Task: estimate the r2SCAN+rVV10 result for the band of the O-H stretch of hydrogen-bonded OH bonded to Si (the higher in wavenumber of 2 such; one mode per cell) at the reacting site after the step Ge-O-H* + Hf(NMe2)4 → Ge-O-Hf(NMe2)3* + HNMe2 (earlier: GeCl4 binds at O-H and loses Cl as HCl, then H2O replaces the grafted group's Cl with OH, releasing HCl (three times)) on hydroxylated α-cristobalite SiO2(101) (single silanols, 4.9 OH/nm²) (cell area 1.6 nm²) (remark: not checked against measurements; the product may have lower forms).
Answer: I_IR per cell (E ⊥ surface) 190 km/mol